Calculated properties

formula; system; theory; remark; E(Ce at site) − E(Ce at mid-film), negative if favorable [eV per Ce]
freestanding anatase (I41/amd) TiO2 (101) slab with 6 cation layers; unpassivated slab, 2×1 in-plane supercell, 1 Ce in place of Ti per 39 Å², dopants in the outermost cation plane; PBEsol on r²SCAN+rVV10 geometries; the same calculation in r2SCAN+rVV10 missed its lab check; -0.855
freestanding (001)-oriented monoclinic Hf0.5Zr0.5O2 (P21/c) thin film with a thickness of 6 cation layers; Hf and Zr in alternate planes, 2×1 cell, bare, doped with 1 Ce for Hf per 53 Å² cell, dopants in the second cation layer at the face with the lower vacuum level before doping; one-shot HSE06 on r²SCAN+rVV10 orbitals and geometries; the same calculation in r2SCAN+rVV10 missed its lab check; -0.099